## monoclinic Sc5NO5 in C2/m
PBEsol results
density of electronic states g(E) within roughly 0.4 eV on either side of the Fermi level: 0.239 states/eV per atom

## tetragonal CrFePd2Pt4 in P4/mmm
PBEsol results
density of electronic states g(E) within roughly 0.4 eV on either side of the Fermi level: 1.214 states/eV per atom
spin polarization ratio near the Fermi energy: 12.28 %
largest atomic spin magnetic moment: 3.244 μB
excess enthalpy over a mechanical mixture of P4/mmm CrFePt6 and P4/mmm CrFePd6: -11.87 meV per atom

## Sc3HfCu2 in P4/mmm, neutral Cu vacancy, 24-atom cell
N12 results
density of electronic states g(E) within roughly 0.4 eV on either side of the Fermi level: 1.178 states/eV per atom

## Nb4B2SnAs in P-6m2, V substituting for Nb (site 1 of 2), 1 in 16
PBEsol results
density of electronic states g(E) within roughly 0.4 eV on either side of the Fermi level: 0.362 states/eV per atom

## trigonal Au3Ag9Sn4 in P3m1, Pd_Ag (site 4 of 9), 11.1% Pd
optB88-vdW results
density of electronic states g(E) within roughly 0.4 eV on either side of the Fermi level: 0.349 states/eV per atom

## hexagonal BaYZn2Ge2 in P6_3/mmc, V_Y⁰, 36-atom cell
r2SCAN+SOC results
density of electronic states g(E) within roughly 0.4 eV on either side of the Fermi level: 0.399 states/eV per atom

## trigonal HfTi3C2As2 in P3m1
PBEsol results
density of electronic states g(E) within roughly 0.4 eV on either side of the Fermi level: 0.537 states/eV per atom

## Mo2Rh5Co in Amm2, neutral O interstitial, 32-atom cell
HSE03 results
density of electronic states g(E) within roughly 0.4 eV on either side of the Fermi level: 0.501 states/eV per atom
spin polarization ratio near the Fermi energy: 4.24 %
total magnetization of the cell: 9.792 μB
largest atomic spin magnetic moment: 2.222 μB

## Co2PtTe4 in Fd-3m, neutral Pt vacancy, 28-atom cell
r2SCAN results
density of electronic states g(E) within roughly 0.4 eV on either side of the Fermi level: 0.420 states/eV per atom

## L10 VRh
TM results
density of electronic states g(E) within roughly 0.4 eV on either side of the Fermi level: 1.087 states/eV per atom

## CaLaCo4P4 in P4/mmm, neutral La-on-Co antisite, 40-atom cell
PBEsol results
density of electronic states g(E) within roughly 0.4 eV on either side of the Fermi level: 0.670 states/eV per atom
spin polarization ratio near the Fermi energy: 5.11 %
total magnetization of the cell: 3.641 μB
largest atomic spin magnetic moment: 0.549 μB

## orthorhombic Hf5Co2Pt in Fmmm, Pd_Pt, 1 in 4
BEEF-vdW results
density of electronic states g(E) within roughly 0.4 eV on either side of the Fermi level: 1.088 states/eV per atom

## tetragonal Ru2IrCuAl4 in P4/mmm, V_Ir⁰, 32-atom cell
r2SCAN results
density of electronic states g(E) within roughly 0.4 eV on either side of the Fermi level: 0.288 states/eV per atom

## TiCu2Al in Fm-3m
LDA results
density of electronic states g(E) within roughly 0.4 eV on either side of the Fermi level: 0.431 states/eV per atom

## monoclinic Ta2PdSe6 in C2/m, As_Se (site 3 of 3), 1 in 30
r2SCAN+D3(BJ)-ATM results
density of electronic states g(E) within roughly 0.4 eV on either side of the Fermi level: 0.195 states/eV per atom

## tetragonal Hf2TiSi2 in P4/mbm, V_Ti⁰, 30-atom cell
PBEsol results
density of electronic states g(E) within roughly 0.4 eV on either side of the Fermi level: 0.732 states/eV per atom